Formula & Space group & Case & Method & Remark & Result \\
\hline
C & Fd$\bar{3}$m & $\mathrm{Be_{C}}$-$\mathrm{B_{C}}$ complex, charge 0, spin 1/2, about Cs symmetry, nucleus: C with 3 C at 1.50 to 1.52 Å and 1 Be at 1.68 Å, with the most spin & HSE06 & probably depends on the cell's size & isotropic ¹³C hyperfine coupling constant 45.1 MHz; dipolar part of the ¹³C hyperfine interaction, (A∥ − A$_{iso}$)/2 31.0 MHz; spin density integrated over the atom's Voronoi cell 0.240 electrons; s contribution to the site's PAW-sphere spin magnetisation 0.012 electrons; p-projected spin magnetization within the atom's PAW sphere 0.166 electrons \\
4H-SiC & - & $\mathrm{Hg_{Si}}$, 4H polytype, charge -1, spin 1/2, on the hexagonal site of Si, about C1 symmetry, nucleus: C with 3 Si at 1.84 to 1.85 Å and 1 Hg at 2.22 Å, with the most spin & DD-PBE0 on HSE06 geometries & - & isotropic ¹³C hyperfine coupling constant 31.5 MHz; dipolar part of the ¹³C hyperfine interaction, (A∥ − A$_{iso}$)/2 35.3 MHz; spin density integrated over the atom's Voronoi cell 0.362 electrons \\